First-principles data

Compound, Space group, System, Theory, Remark, Result
tungsten carbide WC, No. 187, "Rh_{C} center, chemical potentials bounded by the elemental phases or spontaneous vacancy formation, competing compounds not considered", PBEsol on r2SCAN geometries, not checked against measurements, heat of solution of bulk rhodium at the W-rich limit 7.08 eV; heat of solution of bulk rhodium at the C-rich limit 7.57 eV
titanium silicide TiSi, No. 62, Pt_{i} center, DFT (r2SCAN), not checked against measurements; it pushes an atom of Si off its site, solution energy of Pt relative to bulk Pt 2.93 eV
NbAl3, I4/mmm, "Zn on Nb's site, rich limits set by the pure elements or spontaneous vacancies, ignoring other compounds", DFT (r2SCAN), not checked against measurements, heat of solution of bulk zinc at the Nb-rich limit 3.25 eV; heat of solution of bulk zinc at the Al-rich limit 1.32 eV
titanium silicide TiSi2, No. 63, "N_{i} center, N absorbed from N2 gas into its preferred site, coordinated to 3 Si and 2 Ti", DFT (r2SCAN), not checked against measurements, dissolution energy neglecting zero-point vibrations 1.12 eV; heat of solution with zero-point correction 1.16 eV
"gold interstitial in hydrogenated SiCN glass, 39 at.% hydrogen", -, "defect charge +1, EF at mid-gap, mean over cells (lowest-energy site in each)", PBEsol on r2SCAN geometries, not checked against measurements; the glass is a bond-switching model, solution energy relative to bulk Au 2.07 eV; solution energy with a gas-phase Au atom as reference -1.67 eV
an extra Ir atom in organosilicate glass (SiCOH) with one methyl group to three Si, -, "charge -1, Fermi level at mid-gap, mean over cells' lowest sites", HSE06 on r2SCAN geometries, not checked against measurements; the glass is a bond-switching model, solution energy with a gas-phase Ir atom as reference -1.56 eV
hafnium carbide HfC, No. 225, Pt_{i} center, optB86b-vdW on r2SCAN geometries, not checked against measurements; it pushes an atom of C off its site, solution energy of Pt relative to bulk Pt 6.98 eV
vanadium nitride V2N, No. 162, Pt_{V} center, RPBE on r2SCAN geometries, not checked against measurements, solution energy of Pt relative to bulk Pt and bulk V 2.98 eV